Calculated properties

[r²SCAN ΔSCF on r²SCAN+rVV10 geometries] clean Co(0001), surface Co atom (bonded to H and 9 Co; level with the adsorbate-free surface's top heavy atom; one of 4 alike) beside reacted H2Se (split into Se (on Co) and 2 × H (on Co)), coverage 1.19 × 10¹⁴ cm⁻² (remark: its lab check passed, but had no case like this; other products may be lower; about the mean of a spin-split line): Co 2p3/2 binding energy shift relative to the substrate peak = -0.03 eV, initial-state contribution to the Co 2p3/2 core-level shift relative to the substrate peak = -0.06 eV, final-state term of ΔE_B(Co 2p3/2) relative to the substrate peak = 0.03 eV